r2SCAN+rVV10 on rev-vdW-DF2 geometries predicts that an ordered monolayer of the phosphonic acid C12H24F3O3P (R-PO(OH)2 → RPO3H* + ½ H2, R = 12,12,12-trifluorododecyl) on bare Co(0001) (3.17 molecules per nm², 1 per cell) (remark: not checked against measurements; uncertain by about 0.2 μB) has a change in the ferromagnetic slab's spin moment on coating of 0.4 μB per molecule.
rev-vdW-DF2 gives an ordered monolayer of the carboxylic acid C5H10O2 (R-COOH → RCOO* + ½ H2, R = butyl) on unmodified nickel (111) (surface density 5.5 molecules per nm², 2 in each cell) (remark: not checked against measurements; uncertain by about 0.2 μB) a change in the ferromagnetic slab's spin moment on coating of 0.1 μB per molecule.